formula  system  method  remark  result
PSG with a 1:8 P:Si atomic ratio (modeled as Si32P4O74)  reaction P-O + HF → P-F + H-O of one molecule with one P-O bond, in the product state for a representative 1.57 Å P–O bond, attacked P coordinated by 4 O, leaving O by 1 P and 1 Si at 132° to the bond  r2SCAN+rVV10  the glass is a bond-switching model  distance from the attacked P to the leaving O 2.89 Å; distance from the attacked P to the molecule's F 1.55 Å; distance from the molecule's F to the transferred H 3.94 Å; distance from the leaving O to the transferred H 0.98 Å
Si28B6P4O75 model of BPSG with three B and two P for every 14 Si  reaction P-O + H2O → P-OH + H-O of one molecule with one P-O bond, at one 1.57 Å bond picked for a low transition state, with the attacked P bonded to 4 O, and the leaving O to 1 P and 1 Si at an angle of 128° to the bond, with the molecule beside it, before it reacts  r2SCAN+rVV10  the glass is a bond-switching model  distance from the attacked P to the leaving O 1.57 Å; distance from the attacked P to the molecule's O 3.15 Å; distance from the molecule's O to the transferred H 0.97 Å; distance from the leaving O to the transferred H 4.34 Å